Computed values

a-HfO2/ML-WS2, O atom (bonded to 2 Hf at 1.93 to 1.96 Å with an angle of 139°; 3.7 Å from the defect's centre; 6.6 Å into the amorphous HfO2 from the other interface) at an O vacancy (charge 0; 6.2 Å into the amorphous HfO2 from the interface) in a stack; r²SCAN ΔSCF on HSE06+D3(BJ) geometries (remark: atoms' shifts narrowly missed their lab check; one small model of the interface); ΔE_B(O 1s) relative to the same atom in the defect-free system -0.09 eV
amorphous HfO2 on amorphous InGaZnO4, O atom (bonded to 1 Ga at 1.82 Å, 1 Hf at 2.01 Å and 1 In at 2.19 Å; 2.2 Å from the defect's centre; 0.9 Å into the amorphous InGaZnO4 from the interface) at an O vacancy (charge 0; 0.9 Å into the amorphous InGaZnO4 from the interface) in a stack; r²SCAN ΔSCF on HSE06 geometries (remark: atoms' shifts narrowly missed their lab check; one small model of the interface); ΔE_B(O 1s) relative to the same atom in the defect-free system -0.35 eV
amorphous In-Ga-Zn oxide (In:Ga:Zn = 1:2:1), O atom (of those within 4 Å) whose 1s level changes most at interstitial H (charge -1); r²SCAN ΔSCF (remark: not checked against measurements; a learned potential made the glass; without the cell's charged background, about 0.2 eV higher per unit of positive charge; most sites include a lasting rearrangement of the glass; most sites probably have a lower form); ΔE_B(O 1s) relative to the O average in the defect-free film (mean of the 3 sites coordinated to 1 In, 1 Ga and 1 Zn) -0.33 eV
Ga2O3 in the amorphous phase, O atom (neighbours Ga at 1.78 Å (which has 4 O), Ga at 1.86 Å (4 O), Ga at 2.10 Å (5 O); 2.37 Å from the defect) at an O vacancy holding one H (charge +1; as H on metal; the missing O was bonded to 3 Ga; nearest metals Ga at 1.9 Å, Ga at 2.2 Å, Ga at 2.2 Å, Ga at 3.2 Å and Ga at 3.4 Å); r²SCAN ΔSCF (remark: not checked against measurements; a learned potential made the glass; without the cell's charged background, about 0.2 eV higher per unit of positive charge); E_B(O 1s) − ⟨E_B(O 1s, defect-free film)⟩ 0.24 eV
amorphous In-Ga-O with In:Ga = 1:5, O atom (neighbours Ga at 1.80 Å (which has 4 O), Ga at 1.80 Å (4 O); 2.68 Å from the defect) at an O vacancy with one H 3.2 Å away (charge -1; as H on metal; the missing O was bonded to 3 Ga; the metals nearest to the vacant site are Ga at 1.6 Å, In at 1.8 Å, Ga at 2.1 Å, Ga at 3.1 Å and Ga at 3.4 Å); HSE06 ΔSCF on r²SCAN geometries (remark: not checked against measurements; a learned potential made the glass; metals trap two of the electrons, and in HSE06 such forms are almost never as stable as charge +1; without the cell's charged background, about 0.2 eV higher per unit of positive charge); E_B(O 1s) − ⟨E_B(O 1s, defect-free film)⟩ -0.92 eV
low quartz (silicon dioxide), hafnium–vacancy defect pair (Hf_{Si}–Va_{O}), charge +2, atom: O with 3 Si at 1.77 to 1.84 Å, 1.8 Å from the defect; HSE06 ΔSCF on r²SCAN geometries (remark: such values missed their lab check; an unsure alignment); binding-energy shift of the O 1s photoemission peak from its position in the defect-free material 3.45 eV
interface model of orthorhombic Hf0.5Zr0.5O2(100) on a-SiO2, O atom (bonded to 1 Si at 1.58 Å and 1 Hf at 2.06 Å with an angle of 99°; 6.6 Å from the defect's centre; 0.6 Å into the amorphous SiO2 from the interface) at an O vacancy with added H (charge +1; 0.4 Å into the orthorhombic Hf0.5Zr0.5O2 from the interface) in a stack; PBEsol ΔSCF on HSE06 geometries (remark: atoms' shifts narrowly missed their lab check; one small model of the interface; the alloy is an ordered stand-in; includes a wider rearrangement of the stack; includes this model's interface dipole); O 1s core-level shift vs. the average line in pristine orthorhombic Hf0.5Zr0.5O2 -0.06 eV; initial-state part of the O 1s shift relative to the mean line inside the orthorhombic Hf0.5Zr0.5O2 without the defect -0.81 eV; final-state relaxation contribution to the O 1s binding energy shift relative to the average for atoms inside pristine orthorhombic Hf0.5Zr0.5O2 0.75 eV
uncovered (111) face of iridium, O atom (in C10H9Co2O4; bonded to C; O-C 1.14 Å; one of 2 alike) of reacted dicobalt hexacarbonyl tert-butylacetylene (split into C10H9Co2O4 (on Ir), 2 × CO (on Ir) and H (on Ir)), surface coverage 0.63 nm⁻²; r²SCAN ΔSCF on r²SCAN+rVV10 geometries (remark: not checked against measurements; other products may be lower; a charge-transfer final state, so the main line may lie higher); ΔE_B(O 1s) + Φ(adsorbate-free surface), relative to gaseous Co2(CO)6(HC≡CtBu), O bonded to C -1.64 eV; final-state (screening) part of the O 1s shift (relative to O bonded to C in gaseous CCTBA, after adding the adsorbate-free surface's work function) -2.02 eV
monoclinic ZrO2 in P21/c, Y on Zr's site next to a vacancy of O, charge +1, on the O site with 3 Zr at 2.05 to 2.16 Å, atom: O with 2 Zr at 2.00 to 2.11 Å and 1 Y at 2.24 Å, 2.2 Å from the defect; PBEsol ΔSCF on r²SCAN geometries (remark: such values missed their lab check); oxygen 1s core-electron binding energy minus its value at the same site in the defect-free lattice 0.18 eV; O 1s core-level binding energy shift relative to the average over O sites in the perfect crystal -0.04 eV
amorphous In-Zn-O with In:Zn = 2:1, O atom (neighbours In at 2.08 Å (which has 5 O), In at 2.18 Å (5 O), In at 2.24 Å (6 O), In at 2.53 Å (6 O); 1.98 Å from the defect) at an O vacancy (charge +2; the missing O was bonded to 3 In; nearest metals In at 2.0 Å, In at 2.0 Å, In at 2.2 Å, In at 3.4 Å and In at 3.4 Å); r²SCAN ΔSCF (remark: not checked against measurements; a learned potential made the glass; without the cell's charged background, about 0.2 eV higher per unit of positive charge); E_B(O 1s) − ⟨E_B(O 1s, defect-free film)⟩ 0.17 eV
a-Al2O3 between two Mo(110) contacts (6.2 extra O/nm²), O atom (bonded to 2 Al at 1.72 to 1.86 Å and 1 La at 2.29 Å; bonded to the added La; 3.5 Å into the amorphous Al2O3 from the electrode's outer plane) at La on Al's site (2.4 Å into the amorphous Al2O3 from the electrode's outer plane) in a stack; LAK ΔSCF on r²SCAN geometries (remark: atoms' shifts narrowly missed their lab check; one small model of the interface; the stack has a lower, rebuilt form; the shift's zero is unsure by a few tenths of an eV); O 1s binding energy minus its average over sites 3 to 5.5 Å from the metal in amorphous Al2O3 without the defect -1.25 eV
adsorbate-free hexagonal La2O3(0001), surface O atom (bonded to 3 La, and to Hf of the adsorbate; 0.2 Å above the adsorbate-free surface's top heavy atom) beside intact adsorbed Hf(NMe2)4, surface coverage 0.83 nm⁻²; r²SCAN ΔSCF on r²SCAN+rVV10 geometries (remark: its lab check passed, but had no case like this; the substrate's O line converged slowly; a little less sure, as it converged slowly); O 1s CLS relative to the substrate component 0.67 eV; O 1s XPS shift due to final-state effects, measured from the substrate's own peak 0.16 eV
amorphous SiO2 on an amorphous InGaZnO4 substrate (structural model 2), O atom (bonded to 1 H at 0.97 Å, 1 Ga at 1.98 Å, 1 Zn at 2.22 Å and 1 In at 2.24 Å; bonded to the added H; 3.1 Å into the amorphous InGaZnO4 from the interface) at Mg on Ga's site with added H (charge 0; 3.3 Å into the amorphous InGaZnO4 from the interface) in a stack; r²SCAN ΔSCF on HSE06 geometries (remark: atoms' shifts narrowly missed their lab check; one small model of the interface); O 1s BE shift (reference: mean peak position inside the amorphous InGaZnO4, defect absent) 1.72 eV
SiO2 on GaN(1-100), O atom (bonded to 2 Si at 1.59 to 1.65 Å with an angle of 129°; 3.9 Å from the defect's centre; 3.3 Å into the amorphous SiO2 from the interface) at an N vacancy (charge +3; 0.6 Å into the GaN from the interface) in a stack; r²SCAN ΔSCF on HSE06 geometries (remark: atoms' shifts narrowly missed their lab check; one small model of the interface; includes a wider rearrangement of the stack; atoms move off their sites; not converged with the cell's size); ΔE_B(O 1s) relative to the same atom in the defect-free system 4.48 eV
amorphous Ga-Zn-O with Ga:Zn = 2:1, O atom (neighbours Ga at 1.84 Å (which has 4 O), Ga at 1.90 Å (4 O), Ga at 1.90 Å (5 O)), defect-free, melt-quenched sample 7; r²SCAN ΔSCF (remark: not checked against measurements; a learned potential made the glass); E_B(O 1s) − ⟨E_B(O 1s, defect-free film)⟩ 0.35 eV
amorphous In-Zn-O with In:Zn = 5:1, O atom (neighbours Zn at 2.00 Å (which has 4 O), In at 2.10 Å (6 O), In at 2.12 Å (5 O); 3.22 Å from the defect) at an O vacancy holding one H (charge +1; as H on metal; the missing O was bonded to 3 In and 1 Zn; nearest metals In at 2.1 Å, In at 2.2 Å, In at 2.6 Å, Zn at 3.3 Å and In at 3.4 Å); LAK ΔSCF on r²SCAN geometries (remark: not checked against measurements; a learned potential made the glass; without the cell's charged background, about 0.2 eV higher per unit of positive charge); E_B(O 1s) − ⟨E_B(O 1s, defect-free film)⟩ 0.03 eV
clean (-111) face of HfO2 in the monoclinic phase, O atom (bonded to C, and to Hf of the surface; O-C 1.17 Å, O-surface Hf 2.45 Å; one of 2 alike) of intact adsorbed dicobalt hexacarbonyl tert-butylacetylene, surface coverage 0.76 nm⁻²; r²SCAN ΔSCF on r²SCAN+rVV10 geometries (remark: not checked against measurements; at best metastable, as a reacted form is lower; less sure, as electrons probably drifted into a level that the hole pulls down); core-level O 1s binding-energy shift (relative to O bonded to C in gaseous CCTBA) -1.01 eV; final-state (screening) part of the O 1s shift (relative to O bonded to C in gaseous CCTBA) -1.16 eV
amorphous HfO2 on amorphous InGaZn4O7, O atom (bonded to 1 H at 0.97 Å, 1 Zn at 1.96 Å and 1 Hf at 2.18 Å; bonded to the added H; 0.7 Å into the amorphous InGaZn4O7 from the interface) at an O vacancy with added 2 H (charge +4; 2.0 Å into the amorphous InGaZn4O7 from the interface) in a stack; r²SCAN ΔSCF on HSE06 geometries (remark: atoms' shifts narrowly missed their lab check; one small model of the interface; includes a wider rearrangement of the stack; the passivant doesn't stay bonded at the defect); ΔE_B(O 1s) relative to the same atom in the defect-free system 2.34 eV
non-crystalline ZrO2 layer over a non-crystalline Al2O3 underlayer, O atom (bonded to 1 H at 0.98 Å and 2 Zr at 2.21 to 2.31 Å; bonded to the added H; 5.4 Å into the amorphous ZrO2 from the interface) at interstitial H (charge +1; 5.1 Å into the amorphous ZrO2 from the interface) in a stack; PBEsol ΔSCF on HSE06 geometries (remark: atoms' shifts narrowly missed their lab check; one small model of the interface; includes a wider rearrangement of the stack); O 1s BE shift (reference: mean peak position inside the amorphous ZrO2, defect absent) 1.21 eV; oxygen 1s chemical shift excluding final-state screening, referred to the average photoemission line inside the amorphous ZrO2 film without the defect 0.57 eV; screening contribution to the O 1s binding-energy shift with respect to the average inside the a-ZrO2 without the defect 0.64 eV
GeO2 on Ge(001), O atom (bonded to 1 H at 0.96 Å and 1 Ge at 1.74 Å with an angle of 117°; bonded to the added H; 1.9 Å into the amorphous GeO2 from the interface) at interstitial H (charge 0; spin moment 1 μB; 2.4 Å into the amorphous GeO2 from the interface) in a stack; HSE06 ΔSCF (remark: atoms' shifts narrowly missed their lab check; one small model of the interface; the mean of any spin-split line; the H stays a proton, with its electrons on the stack's own atoms); ΔE_B(O 1s) relative to the same atom in the defect-free system 1.15 eV
amorphous In-Ga-O with In:Ga = 1:2, O atom (neighbours Ga at 1.85 Å (which has 4 O), Ga at 1.92 Å (4 O), In at 2.11 Å (5 O); 2.26 Å from the defect) at an O vacancy (charge +2; the missing O was bonded to 1 In and 2 Ga; nearest metals Ga at 2.0 Å, Ga at 2.3 Å, In at 2.5 Å, Ga at 2.9 Å and Ga at 3.1 Å); HSE06 ΔSCF on r²SCAN geometries (remark: not checked against measurements; a learned potential made the glass; without the cell's charged background, about 0.2 eV higher per unit of positive charge); E_B(O 1s) − ⟨E_B(O 1s, defect-free film)⟩ 0.47 eV
Si(100)-(2×1), with one Cl on each dimer atom, O atom (in C4H12O4Ti; bonded to C and Ti, and to Si of the surface) of reacted Ti(OMe)4 (turned into C4H12ClO4Ti (with Cl from the slab, on Si)), coverage 0.85 per nm²; r²SCAN ΔSCF on r²SCAN+rVV10 geometries (remark: not checked against measurements; other products may be lower); core-level O 1s binding-energy shift (relative to O bonded to C and Ti in gaseous Ti(OMe)4) 0.91 eV; initial-state part of the O 1s shift (relative to O bonded to C and Ti in gaseous Ti(OMe)4) 2.41 eV; final-state (screening) part of the O 1s shift (relative to O bonded to C and Ti in gaseous Ti(OMe)4) -1.50 eV
monoclinic HfO2(001) film on an amorphous SiO2 substrate, O atom (bonded to 1 H at 0.98 Å, 1 Si at 1.68 Å and 1 Hf at 2.33 Å; bonded to the added H; 1.5 Å into the amorphous SiO2 from the interface) at an O vacancy with added 2 H (charge +4; 0.1 Å into the amorphous SiO2 from the interface) in a stack; PBEsol ΔSCF on HSE06 geometries (remark: atoms' shifts narrowly missed their lab check; one small model of the interface; the passivant doesn't stay bonded at the defect; includes this model's interface dipole); O 1s BE shift vs. the mean BE inside defect-free m-HfO2 3.85 eV; O 1s core-level shift in the initial-state approximation, referenced to the average over interior sites of defect-free m-HfO2 2.36 eV; O 1s ΔBE, final-state part (ref. mean line inside defect-free m-HfO2) 1.49 eV
fluorinated rutile TiO2(110), with 5.2 terminal F and 5.2 bridging F per nm², O atom (bonded to H and C, and to Ti of the surface; donating an H bond to F) of intact adsorbed MeOH, coverage 0.87 per nm²; HSE06 ΔSCF on r²SCAN+rVV10 geometries (remark: not checked against measurements; one of several forms of this termination; the surface is metastable, as it has a lower form); ΔBE(O 1s) vs. O bonded to H and C in MeOH(g) 0.63 eV